DFT results

DFT (PBEsol) predicts that AsB4In4P2Sb5 (space group Fmm2) has a formation energy from the elements of 0.25 eV atom⁻¹.